Computed values

| Formula | Case | Functional | Remark | log10[uptake rate on W(110) / uptake rate on Si3N4] at 150 °C | log10[uptake rate on W(110) / uptake rate on Si3N4] at 250 °C | log10[uptake rate on W(110) / uptake rate on Si3N4] at 350 °C |
|---|---|---|---|---|---|---|
| adsorbate-free W(110) against non-crystalline Si3N4 with 4.3 NH2 and 4.3 NH per square nanometre | initial uptake of tetrakis(dimethylamido)hafnium after the inhibitor 1,2,4-triazole (100 Pa; a full layer wherever it stays), precursor partial pressure 10 Pa | transition-state theory on optB88-vdW//r2SCAN+rVV10 (no better than guessing on published processes) | r2SCAN+rVV10 missed its lab check on sticking probabilities; first steps on ideal surfaces, not a film's selectivity; one patch of a glass that a learned potential made; the slab has a lower form; this approach missed its lab check on selectivity; uptake on W(110) may be too high | 0.3 | 1.9 | 11.3 |